Simulation summary

crystal; symmetry; case; functional; remark; result; observed
Ca4Bi2O; I4/mmm; -; PBE0; -; "calculated largest energy gap near the Fermi level 2.051 eV; calculated electronic gap between occupied and empty levels 2.051 eV"; -
tetragonal SrNbO3; -; neutral H interstitial defect, cell size N_atoms = 30; DFT-PBEsol; -; DOS within ~0.4 eV of E_F 0.236 states/eV per atom; -
MgSiO3; Cm, no. 8; -; HSE06@PBE; -; calculated band-gap energy 3.61 eV; MgSiO3 (enstatite, Pbca): band gap = 8.8 eV (300 K, normal-incidence specular reflectance)
ZrAu2; I4/mmm; (100) surface, 7.1 Å film; r2SCAN+SOC; -; DOS within ~0.2 eV of E_F 0.753 states/eV per atom; -
Ca2AgIn; Fm-3m, no. 225; Hg replacing Ag, substitution level 1/8; mBEEF; -; DOS within ~0.4 eV of E_F 0.582 states/eV per atom; -
(110) Ir2ZnAl surface; Fm-3m, no. 225; t_film = 12.7 Å; r2SCAN-L; doubtful; DOS within ~0.2 eV of E_F 0.489 states/eV per atom; -
NbO; Pm-3m, no. 221; Pb replacing Nb, substitution level 1/12; DFT-r2SCAN; -; substitution energy 4.21 eV; -
Sc2Se3; R-3m; sheet, 1 layer; vdW-DF; -; EA 4.77 eV; -
Ni2GaGe2; Pmmn; (100) surface, 8.0 Å film; DFT-HSE06; doubtful: it includes the strain energy of another functional's geometry; specific surface energy 0.94 J/m²; -
WZnAl2; I4/mmm, no. 139; Ge replacing Al, substitution level 1/18; DFT-PBEsol; -; substitution energy 0.61 eV; -
NaLi2AcP2; P-3m1, no. 164; -; r2SCAN+SOC; -; formation energy from the elements -1.07 eV atom⁻¹; -
Ru2NiAl2; I4mm; (110) surface, 6.2 Å film; DFT-r2SCAN; -; workfunction 4.86 eV; -